Computed values

Within HSE06@PBE, ordered Rb0.25Cs0.75Br0.25I0.25Cl0.5 [P4/mmm] is found to have a theoretical minimum direct energy gap of 5.170 eV.
Sn3Pb9Si4 [P3m1] was studied in PBEsol, where its D_calc equals 7.180 g/cc, its average nearest-neighbor distance equals 2.738 Å, its lattice parameter along the a axis equals 4.500 Å, its lattice constant c equals 30.77 Å and its ⟨d⟩ from the Pb site to its 4 NNs equals 2.884 Å.
HfSi5C6 [P3m1] was studied in optB88-vdW, where its directionally averaged hole effective mass (harmonic mean) equals 0.492 m_0.
Within PBE, Pt3Ni4 [Cm] (FM spin arrangement) is found to have an atomic volume of 13 Å^3/atom.
Within r2SCAN, ordered Hf0.5Ti0.5VO4 [Cmm2] (biaxial ε∥ = -1%, (010) plane) is found to have an atomic volume of 10 Å^3/atom.
BiAlO3 [R3m] (at 2.5 GPa) was studied in PBE, where its atomic volume equals 11 Å^3/atom.
Within SCAN, pyrite-type PdS2 [Pa-3] (remark: doubtful: it includes the strain energy of another functional's geometry) is found to have an enthalpy of formation of -0.3 eV/atom. Experiment gives PdS2 (Pbca) a formation enthalpy of -0.28 eV/atom (298 K).
Within PBE, GaBi [R-3m] (remark: doubtful: it includes the strain energy of another functional's geometry) is found to have a total energy with respect to the CsCl structure type of 31.12 meV atom⁻¹.